r2SCAN meta-GGA run on Co2AgAl4(11-20) in R3m, 5.6 Å slab (remark: doubtful) finished: work function Φ = 4.22 eV
DFT-LDA run on Sc5Al3(110) in P4/mmm, 11.0 Å slab finished: work function Φ = 2.99 eV
DFT (PBEsol) run on LaIrPtSi2(100) in P4/nmm, 8.4 Å slab finished: work function Φ = 4.21 eV
DFT (PBEsol) run on NbRh(001) in Pmma, 9.6 Å slab finished: work function Φ = 4.46 eV
DFT (PBEsol) run on LaCu2GaGe(100) in P4/nmm, 4.2 Å slab finished: work function Φ = 4.06 eV
r2SCAN meta-GGA run on TiNbNi2Zn2, (10-10)-cut slab, approx. thickness 15 Å, Pd instead of the outermost Ni finished: work function Φ = 4.73 eV
DFT-LDA run on Cr4InAlC2(11-20) in P-6m2, 7.2 Å slab (remark: doubtful) finished: work function Φ = 4.02 eV
DFT (PBEsol) run on Ti5Ru6Al in Immm, (001) surface, 6.4 Å film finished: work function Φ = 4.82 eV
r2SCAN meta-GGA run on Hf4ZnGa(101) in P4/mcc, 4.0 Å slab finished: work function Φ = 3.84 eV
HSE06 hybrid DFT run on Ta3V2C5 in I4/mmm, (110) surface, 8.7 Å film finished: work function Φ = 3.70 eV
DFT (PBEsol) run on ZrPd2Au(100) in I4/mmm, 8.1 Å slab finished: work function Φ = 4.36 eV
r2SCAN meta-GGA run on Sc4Ru2ZnGa in R-3m, (11-20) surface, 4.6 Å film finished: work function Φ = 3.25 eV